Computed values

| crystal | space group | functional | result |
|---|---|---|---|
| Ni6AlGe | P4/mmm | r2SCAN | plasma frequency 4.51 eV; rms Fermi velocity 3.75 ×10⁵ m/s; resistivity times mean free path 9.82 ×10⁻¹⁶ Ω m²; lowest plasma frequency 3.74 eV; highest plasma frequency 5.75 eV; resistivity times mean free path along best axis 6.30 ×10⁻¹⁶ Ω m² |
| Ta2NiAs | P21/m | r2SCAN | formation energy -0.5 eV per atom |
| HfCu6Al6 | Immm | r2SCAN | nearest neighbours (Cu–Cu) 2.47 Å; nearest neighbours (Cu–Al) 2.51 Å; nearest neighbours (Hf–Al) 2.89 Å |
| Lu2CdSe4 | Fd-3m | r²SCAN+rVV10 | bulk modulus 63 GPa |
| Na2CeCuF8 | P-1 | HSE06 | sizes of the largest moments within atomic spheres (Cu) 0.81 μB |
| Ca4Hg3Sb | I4/mmm | r2SCAN | absorption of a small sphere in water (400 to 700 nm) 27 μm²/μm³; absorption of a small sphere in water (700 to 1350 nm) 5.9 μm²/μm³ |
| HfNbInC | P-3m1 | r2SCAN | shear modulus 106 GPa; Young's modulus 258 GPa; Poisson ratio 0.22; density 9.92 g/cm³; hydrostatic bulk modulus 154 GPa; universal anisotropy index 0.02 |
| TlNpNbO6 | P-31c | r²SCAN+U | mean Bader basin volume (Tl) 31.6 Å³; mean Bader basin volume (Np) 14.5 Å³; mean Bader basin volume (Nb) 9.3 Å³; mean Bader basin volume (O) 16.6 Å³ |